Calculated properties

## FeNi6Zn (P4/mmm)
r2SCAN meta-GGA results
density: 9.02 g/cm^3
energy relative to competing phases: 5 meV per atom
energy of cohesion: 4.36 eV/atom
density of states at the Fermi energy: 0.53 per eV per atom

## Re4VTa2Hf (#166)
r2SCAN meta-GGA results
density: 17.46 g/cm^3
energy relative to competing phases: 65 meV per atom
energy of cohesion: 7.48 eV/atom
density of states at the Fermi energy: 0.53 per eV per atom

## Ga4Sc3O10 (#166)
r2SCAN meta-GGA results
density: 4.85 g/cm^3
energy relative to competing phases: 106 meV per atom
energy of cohesion: 5.78 eV/atom
density of states at the Fermi energy: 0.13 per eV per atom

## W3Ta (#74)
r2SCAN meta-GGA results
density: 18.61 g/cm^3
energy of cohesion: 8.06 eV/atom
density of states at the Fermi energy: 0.362 per eV per atom